Hf<sub>2</sub>OsCd [P4/nmm] by r²SCAN => net magnetic moment μ 0.00 μB per atom
ordered ZrNbSi<sub>2</sub>SbSe<sub>0.75</sub>S<sub>0.25</sub> [P4mm] by GGA-PBEsol => net magnetic moment μ 0.00 μB per atom
BeAl2Si34C36 [Cm] by r²SCAN => net magnetic moment μ 0.00 μB per atom
Th7ZrN8H8 [F-43m] by r²SCAN => net magnetic moment μ 0.00 μB per atom
CrTi<sub>2</sub>N<sub>3</sub> [C2/m] by r²SCAN => net magnetic moment μ 0.00 μB per atom
RbMoO<sub>3</sub> [Pm-3m] by r2SCAN+rVV10 => net magnetic moment μ 0.00 μB per atom
K<sub>2</sub>Ni<sub>9</sub>In<sub>2</sub>Sn<sub>5</sub> [P-3m1] by r2SCAN+rVV10 (remark: the magnetic order is undecided) => net magnetic moment μ 0.03 μB per atom
KSnP [P6<sub>3</sub>mc] by r²SCAN => net magnetic moment μ 0.00 μB per atom